Computed values

With r²SCAN, we obtain for Y2AsSe (R-3m, #166) (spin-orbit: if heavy) an electrical resistivity due to phonon scattering at 300 K in the direction of highest conductivity (r²SCAN plus any spin-orbit coupling correction) of 17.46 μΩ·cm, a maximum-to-minimum directional resistivity ratio from r2SCAN with any spin-orbit coupling correction of 1.15, a phonon-limited resistivity at 77 K from the Ziman formula (r2SCAN, including any spin-orbit correction) of 2.82 μΩ·cm, a temperature coefficient of the phonon-limited resistivity at 300 K (r2SCAN, with any spin-orbit correction) of 0.360 % per K, an electron Drude lifetime τD at T = 300 K from r2SCAN, with spin–orbit correction if any of 11.5 fs and an unscreened free-carrier plasma energy (r2SCAN meta-GGA, any SOC correction included) of 4.83 eV.